Computed values

Within r2SCAN with a full core hole, an O atom (neighbours Ga at 1.80 Å (which has 4 O), Zn at 1.93 Å (5 O), In at 2.10 Å (6 O)) in amorphous InGaZnO4 cooled from the melt at 270 K/ps (quenched structure 2, no defects, broadening of 1 eV, energy axis shifted so the ZnO peak matches experiment) (remark: not checked against measurements; a learned potential made the glass) is found to have a cross section at the 1st of 2 maxima in the O K-edge NEXAFS spectrum of 0.99 Mb and a σ_peak (O K-edge, 2nd of 2 peaks) of 0.50 Mb.